First-principles data

r2SCAN gives interstitial Na at the threading mixed (a+c) dislocation in zinc monoxide in No. 186 (b = 1/3⟨11-23⟩, line direction [0001], slip plane (1-100), lowest-energy core found, one defect every 10.4 Å along the line) (remark: this method missed its lab check in Si; may not be converged with the cell's size) a defect–dislocation binding energy for q = +1, positive for attraction of 1.40 eV.

r2SCAN gives Se on N's site at the threading edge (a-type) dislocation in aluminium nitride in No. 186 (Burgers vector 1/3⟨11-20⟩, line along [0001], glide plane (1-100), core structure: 4 ring, one defect per 10.0 Å of line) (remark: this method missed its lab check in Si; the clean core has a lower form, which was corrected for; the core shifts or is rebuilt, so it depends on the defects' spacing) a defect–dislocation binding energy for q = +1, positive for attraction of 3.46 eV and a defect–dislocation binding energy for q = 0, positive for attraction of 5.38 eV.

r2SCAN predicts that interstitial Be at the perfect screw dislocation in elemental silicon in No. 227 (Burgers vector 1/2⟨110⟩, line along ⟨110⟩, core structure: glide set, reconstructed with a double period, one defect per 15.4 Å of line) (remark: this method missed its lab check; the clean core has a lower form, which was corrected for) has a defect–dislocation interaction energy, attraction counted as positive, Fermi energy 0.21 eV above the valence band edge of 0.87 eV and a defect–dislocation interaction energy, attraction counted as positive, Fermi energy 0.57 eV above the valence band edge of 1.21 eV.

r2SCAN gives Ti on In's site at the In core of the 90° Shockley partial in indium monophosphide in No. 216 (Burgers vector 1/6⟨112⟩, line along ⟨110⟩, glide plane (111), core structure: glide set, with the double-period reconstruction, one defect per 16.7 Å of line) (remark: this method missed its lab check in Si; includes the potential of a charged line, which depends on the cell) a defect–dislocation binding energy (>0 attractive), Fermi level 64% up the band gap, core charge +1, bulk charge 0 of 0.61 eV and a defect–dislocation binding energy for q = +1, positive for attraction of 0.61 eV.

r2SCAN predicts that Mn on Al's site at the As core of the 30° Shockley partial in AlAs in F-43m (Burgers vector 1/6⟨112⟩, line along ⟨110⟩, glide plane (111), core structure: glide set, with its core atoms paired along the line, one defect per 16.1 Å of line) (remark: this method missed its lab check in Si; includes the potential of a charged line, which depends on the cell) has a defect–dislocation binding energy for q = -1, positive for attraction of 0.54 eV.

r2SCAN predicts that Si on Sb's site at the Ga core of the 30° Shockley partial in GaSb in F-43m (Burgers vector 1/6⟨112⟩, line along ⟨110⟩, glide plane (111), core structure: glide set, with its core atoms paired along the line, one defect per 17.3 Å of line) (remark: this method missed its lab check in Si; includes the potential of a charged line, which depends on the cell) has a defect–dislocation interaction energy, attraction counted as positive, Fermi energy 0.09 eV above the valence band edge of -0.01 eV and a defect–dislocation interaction energy, attraction counted as positive, Fermi energy 0.36 eV above the valence band edge of -0.01 eV.

dielectric-dependent r2SCAN hybrid on r2SCAN geometries predicts that Ag on Ge's site at the Lomer edge dislocation in germanium in No. 227 (Burgers vector 1/2⟨110⟩, line along ⟨110⟩, glide plane (001), core structure: 5/7 ring, one defect per 16.1 Å of line) (remark: the same calculation in r2SCAN missed its lab check in Si; may be much too strong, as the cell's other dislocations add to the shear; an electronic state is unsure; the crystal between the cell's cores is strongly sheared) has a defect–dislocation binding energy (>0 attractive), Fermi level 12% up the band gap, core charge -1, bulk charge +1 of 1.00 eV.

r2SCAN gives Cu on Si's site at the C core of the basal 90° Shockley partial in carborundum in No. 186 (4H polytype, Burgers vector 1/3⟨1-100⟩, line along ⟨11-20⟩, glide plane (0001), core structure: glide set, with the single-period reconstruction, one defect per 12.3 Å of line) (remark: this method missed its lab check in Si) a defect–dislocation interaction energy, attraction counted as positive, Fermi energy 0.51 eV above the valence band edge of 1.48 eV and a defect–dislocation interaction energy, attraction counted as positive, Fermi energy 2.07 eV above the valence band edge of 0.99 eV.